formula	system	theory	remark	result
α-cristobalite SiO2(101) with 4.9 single silanols per nm²	band of the Si-O stretch of OH bonded to Si (mixed with the motion of the slab's own bonds; bend of OH bonded to Si; the higher in wavenumber of 2 such; 6 modes per cell) at the reacting site before the step O-MoOCl3* + H2O → O-MoOCl2(OH)* + HCl (earlier: MoOCl4 binds at O-H and loses Cl as HCl), 1.6 nm² cell	r²SCAN+rVV10	-	d_avg of the bonds involved in the stretching mode 1.622 Å; longitudinal Cartesian force constant between the bonded atoms 27.7 eV/Å²; band composition (share of the assigned motion) 56 %
β-Si3N4(0001) functionalized with NH2 at 6.0/nm² and NH at 6.0/nm²	band of the symmetric N-H stretch of weakly hydrogen-bonded NH2 bonded to Si (4 modes per cell) at the reacting site before the step Ru(chd)(CO)3 → Ru(chd)(CO)2* + CO (chd = 1,3-cyclohexadiene), simulation cell of 1.5 nm²	PBEsol	-	d_avg of the bonds involved in the stretching mode 1.023 Å
α-Al2O3(0001) surface without adsorbates	band of the Al-O stretch of O bonded to Al and Hf (one mode per cell) at the reacting site after the step HfCl3* → HfCl2* + Cl* (earlier: HfCl4 dissociates at its bond to Cl), simulation cell of 1.4 nm²	PBEsol	other bonds also changed, which the equation doesn't show; the product may have lower forms	d_avg of the bonds involved in the stretching mode 1.757 Å
bare Mo(110)	band of the symmetric Mo-N stretch of NH2 bonded to two Mo (one mode per cell) at the reacting site after the step NH3 → NH2* + H* (NH3 dissociates at a bond to H), 1.1 nm² cell	PBEsol	the product may have lower forms	d_avg of the bonds involved in the stretching mode 2.153 Å
adsorbate-free monoclinic HfO2(-111)	band of the antisymmetric N-C stretch of CH3 bonded to N (mixed with the rock of CH3 bonded to N; the higher in wavenumber of 2 such; one mode per cell) at the reacting site after the step SiMe2(NMe2)2 → SiMe2(NMe2)* + NMe2*, simulation cell of 1.3 nm²	r²SCAN+rVV10	the product may have lower forms	d_avg of the bonds involved in the stretching mode 1.448 Å; longitudinal Cartesian force constant between the bonded atoms 19.7 eV/Å²; band composition (share of the assigned motion) 65 %
bare amorphous InGaZnO4	band of the Al-O stretch of O bonded to Al and three Zn (mixed with the motion of the slab's own bonds; one mode per cell) at the reacting site before the step AlMe2* → AlMe* + Me* (earlier: AlMe3 monomer dissociates at its bond to Me), 1.2 nm² cell	PBEsol	one small patch, and a learned potential made the glass	d_avg of the bonds involved in the stretching mode 1.873 Å
bare Ru(0001)	band of the symmetric C-H stretch of CH3 bonded to C (2 modes per cell) at the reacting site before the step ZnEt* → Zn* + Et* (earlier: ZnEt2 dissociates at its bond to Et), 1.0 nm² cell	r²SCAN+rVV10	-	d_avg of the bonds involved in the stretching mode 1.096 Å; longitudinal Cartesian force constant between the bonded atoms 29.0 eV/Å²
bare Rh(111)	band of the antisymmetric C-H stretch of CH3 bonded to C (one mode per cell) at the reacting site before the step Et* + H* → C2H6 (earlier: C2H6 dissociates at a bond to H), 1.0 nm² cell	PBEsol	-	d_avg of the bonds involved in the stretching mode 1.102 Å
otherwise H-terminated Si0.75Ge0.25(001)-(2×1)	band of the antisymmetric Si-H stretch of SiH3 bonded to Si (4 modes per cell) at the reacting site after the step Si2H6(g) → SiH3* + SiH3* (at the two atoms of one dimer (bare Si and bare Si)), simulation cell of 2.4 nm²	PBEsol	the product may have lower forms	d_avg of the bonds involved in the stretching mode 1.501 Å
clean Si0.25Ge0.75(001)-2×1	band of the symmetric As-H stretch of AsH2 bonded to Si (one mode per cell) at the reacting site after the step AsH3(g) → AsH2* + H* (at the two atoms of one dimer (bare Si and bare Si)), 2.5 nm² cell	PBEsol	the product may have lower forms	d_avg of the bonds involved in the stretching mode 1.536 Å
4H-SiC(0001), with one OH on each top Si atom	band of the Si-O stretch of OH bonded to Si (the higher in wavenumber of 2 such; one mode per cell) at the reacting site before the step O-H* + MoO2Cl2 → O-MoO2Cl* + HCl, 1.0 nm² cell	r²SCAN+rVV10	an idealized termination	d_avg of the bonds involved in the stretching mode 1.654 Å; longitudinal Cartesian force constant between the bonded atoms 23.5 eV/Å²
Al(111) with no preadsorbed species	band of the Al-Cl stretch of Cl bonded to Al and Mo (2 modes per cell) at the reacting site after the step MoCl5 → MoCl4* + Cl*, simulation cell of 1.1 nm²	rev-vdW-DF2	the product may have lower forms	d_avg of the bonds involved in the stretching mode 2.323 Å
otherwise H-saturated Si(110) surface	band of the antisymmetric Ga-C stretch of CH3 bonded to Ga (one mode per cell) at the reacting site after the step Ga(CH3)3(g) → Ga(CH3)2* + CH3* (at two bonded surface atoms (bare Si and bare Si)), simulation cell of 1.3 nm²	PBEsol	the product may have lower forms	d_avg of the bonds involved in the stretching mode 1.963 Å
bare Cu(111)	band of the antisymmetric Mo-C stretch of C bonded to Mo and O (3 modes per cell) at the reacting site after the step Mo(CO)6 → Mo(CO)5* + CO*, 0.9 nm² cell	rev-vdW-DF2	the product may have lower forms	d_avg of the bonds involved in the stretching mode 2.063 Å
GaN(10-10) fully covered with Ga–NH2 and N–H groups (one adsorbate per top-layer Ga or N)	band of the antisymmetric C-H stretch of CH3 bonded to Si (6 modes per cell) at the reacting site after the step N-H* + SiMe3(NMe2) → N-SiMe3* + HNMe2, simulation cell of 1.0 nm²	r²SCAN+rVV10	the product may have lower forms	d_avg of the bonds involved in the stretching mode 1.095 Å; longitudinal Cartesian force constant between the bonded atoms 29.9 eV/Å²